Computed values

Crystal	System	Theory	Remark	E(-1/-2) − E_V in terms of the 4H-SiC valence band edge [eV]
a Si vacancy with added 2 H near the interface of nitrided SiO2 on 4H-SiC(11-20)	2.2 Å into the 4H-SiC from interface 1	HSE06	one site in one model; this method missed its lab check	2.25
V_Si near the interface of Al2O3 on the 4H polytype of SiC, (0001) face	Si-face 4H-SiC (0001) with Al2O3, interface 1, site 0.8 Å inside the 4H-SiC bonded to 3 C atoms and 1 O atoms	HISS	one site in one model; a metastable level in HSE06; includes a wider rearrangement of the stack; a broken-symmetry spin state; the same calculation in HSE06 missed its lab check	2.34